{"compound": "BiIn₄Te₃", "space_group": "I4/mmm, No. 139", "system": "I atom occupying a Te lattice site (site 1 of 2), 1/12 substitution", "method": "HSE06 hybrid DFT", "density of states within about 0.4 eV of the Fermi level [states/eV per atom]": 0.337}
{"compound": "(010) Co₅Mn₆Ge surface", "space_group": "Cmmm, No. 65", "system": "18.1-Å-thick slab", "method": "DFT (PBEsol)", "density of states within about 0.2 eV of the Fermi level [states/eV per atom]": 0.804, "spin polarisation near the Fermi level [%]": 38.37, "largest spin moment on one atom [μB]": 3.246}
{"compound": "(100) In₅PAs₂Sb₂ surface", "space_group": "Imm2, No. 44", "system": "6.6-Å-thick slab", "method": "r2SCAN meta-GGA", "surface energy [J/m2]": 0.6}
{"compound": "SrAgCu", "space_group": "I-4m2", "system": "(100) surface, 6.4 Å film", "method": "HISS", "calculated band gap [eV]": 0.0}
{"compound": "Ga₃In₅P₄As₄", "space_group": "Cm, No. 8", "system": "neutral Ga antisite on the In site (site 2 of 5), 32 atoms per supercell, pure elements as reference", "method": "r2SCAN meta-GGA", "defect formation energy [eV]": -0.1}
{"compound": "Y₄N₃", "space_group": "I4/mmm, No. 139", "method": "DFT (PBEsol)", "remark": "doubtful: it relaxed to a cell whose proportions differ from the given one's by over 8%", "volume [Å³/atom]": 16}
{"compound": "(110) CuAu₂Sc₃ surface", "space_group": "P4/mmm, No. 123", "system": "4.7-Å-thick slab", "method": "r²SCAN+rVV10+SOC", "work function [eV]": 3.7}
{"compound": "AlSnO3", "space_group": "P-31m", "system": "Ge substituting for Al, 1 in 6", "method": "DFT (PBEsol)", "substitution energy [eV]": 4.1}
{"compound": "PtCoSr₂O₆", "space_group": "I4/m, No. 87", "method": "MACE-MPA-0 (machine-learned potential)", "remark": "doubtful: it relaxed to a cell whose proportions differ from the given one's by over 8%", "volume [Å³/atom]": 13}
{"compound": "PbCo₁₁Si₄", "space_group": "Pm3̄m, No. 221", "method": "PBEsol+DMFT", "calculated band gap [eV]": 0.0}
{"compound": "(010) In₄Au₃Sb₂ surface", "space_group": "Immm, No. 71", "system": "9.4-Å-thick slab", "method": "HSE06 hybrid DFT", "density of states within about 0.2 eV of the Fermi level [states/eV per atom]": 0.309}
{"compound": "AlCu₂Pt", "space_group": "F4̄3m, No. 216", "method": "r2SCAN meta-GGA", "density of states within about 0.2 eV of the Fermi level [states/eV per atom]": 0.304, "mean Fermi velocity [10⁵ m/s]": 10.60}
{"compound": "(112̄0) IrB surface", "space_group": "P6̄m2, No. 187", "system": "10.6-Å-thick slab", "method": "r²SCAN+SOC", "work function [eV]": 5.4}
{"compound": "(110) AgTi₂Zr₃ surface", "space_group": "P4/mmm, No. 123", "system": "8.7-Å-thick slab", "method": "vdW-DF2", "remark": "doubtful: it includes the strain energy of another functional's geometry", "surface energy [J/m2]": 1.3}
{"compound": "ZnMgCu₇Ca₃", "space_group": "R3m, No. 160", "method": "DFT-LDA", "remark": "doubtful: it includes the strain energy of another functional's geometry", "energy of formation [eV/atom]": -0.1}
{"compound": "(110) InLaMgSr surface", "space_group": "F4̄3m, No. 216", "system": "5.6-Å-thick slab", "method": "r²SCAN+rVV10", "surface energy [J/m2]": 0.7}
{"compound": "CuSrNaF₆", "space_group": "P312, No. 149", "system": "neutral interstitial Sr, 27 atoms per supercell, pure elements as reference", "method": "r2SCAN meta-GGA", "remark": "doubtful", "defect formation energy [eV]": -8.0}
{"compound": "Sn₃AuCa₃Ge₂", "space_group": "P6̄2m, No. 189", "method": "HISS", "density of states within about 0.2 eV of the Fermi level [states/eV per atom]": 0.311}
{"compound": "Ti₃ZrTe₈", "space_group": "R3̄m, No. 166", "system": "atomically thin sheet, 1 layer thick", "method": "SevenNet-0 (machine-learned potential)", "remark": "doubtful: it includes the strain energy of another functional's geometry", "energy of formation [eV/atom]": -0.8}
{"compound": "ZnSiPAs", "space_group": "I2₁2₁2₁, No. 24", "system": "Ge atom occupying an As lattice site, 1/8 substitution", "method": "optPBE-vdW", "calculated widest gap near the Fermi level [eV]": 0.919, "calculated gap between filled and empty levels [eV]": 0.000}
{"compound": "ZnAgSr₂", "space_group": "P4/mmm, No. 123", "system": "neutral vacancy on the Ag sublattice, 32 atoms per supercell, pure elements as reference", "method": "r2SCAN meta-GGA", "defect formation energy [eV]": 0.5}
{"compound": "(010) BiInCuCo surface", "space_group": "Pmc2₁, No. 26", "system": "5.5-Å-thick slab", "method": "DFT (PBEsol)", "mean distance to the nearest neighbour [Å]": 2.551, "distance between the film's outermost nuclei [Å]": 4.201, "shortest distance between two atoms [Å]": 2.508}
{"compound": "Cd₃Mg₂STe₄", "space_group": "Imm2, No. 44", "method": "LC-ωPBE", "calculated band gap [eV]": 6.4}
{"compound": "Al₆Co₅Ru", "space_group": "C2/m, No. 12", "method": "r²SCAN+rVV10", "density of states within about 0.4 eV of the Fermi level [states/eV per atom]": 0.265}